First-principles data

* C5H4N2O3Se2 in P-1, triclinic: r²SCAN+D4 formation energy -0.4 eV per atom
* Ga6S2Se2Te5 in C2/m, monoclinic: TM (remark: doubtful: it includes the strain energy of another functional's geometry) formation energy -0.4 eV per atom
* Ga2In2Te5Se in P1, triclinic: PBEsol formation energy -0.3 eV per atom
* KAg2PSe4 in I222: PBEsol formation energy -0.3 eV per atom
* Po3P2 in R-3m, rhombohedral: r²SCAN+D3(BJ) formation energy 0.3 eV per atom
* RhCo7 in P-6m2, hexagonal: PBEsol formation energy 0.0 eV per atom
* TiNbSn2As2 in P4mm, tetragonal: RPA@r²SCAN formation energy -0.3 eV per atom
* Hf6WSi in Pm-3: HSE06 formation energy 0.1 eV per atom
* Mg2ZrTiNi4Bi4 in I-4, tetragonal: SevenNet-l3i5 (machine-learned potential) formation energy -0.3 eV per atom
* SrTlO6I in P312: PBEsol+D3(BJ) (remark: doubtful: it includes the strain energy of another functional's geometry) formation energy -1.1 eV per atom
* AuCuIn2Si4 in P3m1, trigonal: r2SCAN formation energy 0.3 eV per atom
* Rh3Ni5 in I-4m2, tetragonal: MACE-MPA-0 (machine-learned potential) formation energy 0.0 eV per atom
* MgCdHg2Te4 in P3m1: LDA (remark: doubtful: it includes the strain energy of another functional's geometry) formation energy -0.3 eV per atom
* LaPt4Ag in F-43m, cubic: PET-OMat-S (machine-learned potential) formation energy -0.7 eV per atom
* ZnSnSeTe in P3m1, trigonal: SCAN (remark: doubtful: it includes the strain energy of another functional's geometry) formation energy -0.3 eV per atom
* Na5AuCl4 in C2/m, monoclinic: PBEsol formation energy -1.4 eV per atom
* LaCu2Ga in P63/mmc: mBEEF formation energy -0.4 eV per atom
* GdAlH6 in R-3m: SevenNet-l3i5 (machine-learned potential) formation energy -0.3 eV per atom
* CaMoMnP2 in I-4m2: PBEsol formation energy -0.7 eV per atom
* CaIrIn2 in Cmcm, orthorhombic: vdW-DF (remark: doubtful: it includes the strain energy of another functional's geometry) formation energy -0.4 eV per atom
* Sr2Rh4NiSb3 in P-4m2, tetragonal: mBEEF (remark: doubtful: it includes the strain energy of another functional's geometry) formation energy -0.7 eV per atom
* UCu2Sn2 in P4/nmm, tetragonal: r2SCAN (remark: doubtful: it includes the strain energy of another functional's geometry) formation energy -0.1 eV per atom
* RuSi in P63/mmc: PET-OMat-S (machine-learned potential) formation energy -0.4 eV per atom [experiment: RuSi (phase not stated): formation enthalpy = -0.438 eV/atom (298 K)]
* NiB2SiO6 in R-3, rhombohedral: HSE06 (remark: doubtful: it includes the strain energy of another functional's geometry) formation energy -2.4 eV per atom